First-principles data

[GFN1-xTB (tight binding)] ordered Sn0.25Si0.75 in Pmn2_1, shear strain of +5.4% between the [010] and [100] directions: strain-induced change in total energy = 4.707 meV atom⁻¹, shearing stress (τ) = 1.141 GPa
[DFT-PBEsol] rhombohedral antimony, (10-10) biaxial strain, ε = -2.25%: strain-induced change in total energy = 6.706 meV atom⁻¹, mean in-plane normal stress in the tension-positive convention = -1.696 GPa
[GFN1-xTB (tight binding)] ScGaAl2P4 in P4/mmm, (001) biaxial strain, ε = +3%: strain-induced change in total energy = 16.89 meV atom⁻¹, mean in-plane normal stress in the tension-positive convention = 4.962 GPa
[DFT-PBEsol] ordered Cd0.75Zn0.25S in P-43m, shear strain of +4.5% between the [001] and [110] directions: strain-induced change in total energy = 4.409 meV atom⁻¹, shearing stress (τ) = 1.355 GPa
[DFT-PBE] TaVN2 in Imm2, -3% strain applied along the [010] axis: strain-induced change in total energy = 23.19 meV atom⁻¹, σ_uniaxial (tensile > 0) = -25.14 GPa
[SevenNet-l3i5 (machine-learned potential)] Al3As2Sb in Imm2, (001) biaxial strain, ε = -2%: strain-induced change in total energy = 5.396 meV atom⁻¹, mean in-plane normal stress in the tension-positive convention = -1.662 GPa
[MACE-MPA-0 (machine-learned potential)] silver sulphide (Ag2S) in Cmcm, (100) biaxial strain, ε = +2.4% (remark: doubtful: it relaxed to a cell whose proportions differ from the given one's by over 8%): strain-induced change in total energy = 1.550 meV atom⁻¹, mean in-plane normal stress in the tension-positive convention = 0.466 GPa
[DFT (LDA)] GeSi8C in Imm2, shear strain of +1.12% between the [010] and [100] directions: strain-induced change in total energy = 0.349 meV atom⁻¹, shearing stress (τ) = 0.576 GPa
[DFT-PBEsol] GaAl3Sb2As2 in Pm, -1% uniaxial strain along [010]: strain-induced change in total energy = 0.760 meV atom⁻¹, σ_uniaxial (tensile > 0) = -0.920 GPa
[PET-OMat-S (machine-learned potential)] 24R-zinc sulphide in R3m, (11-20) in-plane biaxial strain of +3%, no out-of-plane cell relaxation: strain-induced change in total energy = 17.44 meV atom⁻¹, mean in-plane normal stress in the tension-positive convention = 4.312 GPa
[PET-OMat-S (machine-learned potential)] H4NF in P6_3mc, (0001) biaxial strain, ε = -1%: strain-induced change in total energy = 0.200 meV atom⁻¹, mean in-plane normal stress in the tension-positive convention = -0.288 GPa
[PET-OMAD-S (machine-learned potential)] BaPt2S3 in P4_12_12, (001) biaxial strain, ε = -0.8%: strain-induced change in total energy = 0.821 meV atom⁻¹, mean in-plane normal stress in the tension-positive convention = -0.701 GPa
[SevenNet-0 (machine-learned potential)] Co2Pd in Immm, (001) in-plane biaxial strain of +3%, no out-of-plane cell relaxation (remark: doubtful: it relaxed to a cell whose proportions differ from the given one's by over 8%): strain-induced change in total energy = 26.03 meV atom⁻¹, mean in-plane normal stress in the tension-positive convention = 10.35 GPa
[rev-vdW-DF2] GeSb2SeTe3 in R3m, -0.75% strain applied along the [11-20] axis: strain-induced change in total energy = 0.300 meV atom⁻¹, σ_uniaxial (tensile > 0) = -0.413 GPa
[PBE+D3(BJ)] beta-silicon carbide, (110) biaxial strain, ε = +2.25%: strain-induced change in total energy = 17.86 meV atom⁻¹, mean in-plane normal stress in the tension-positive convention = 11.95 GPa
[PET-OMat-S (machine-learned potential)] Cu3Mn in Pmmm, (001) biaxial strain, ε = -3% (remark: doubtful: it relaxed to a cell whose proportions differ from the given one's by over 8%): strain-induced change in total energy = 10.86 meV atom⁻¹, mean in-plane normal stress in the tension-positive convention = -4.573 GPa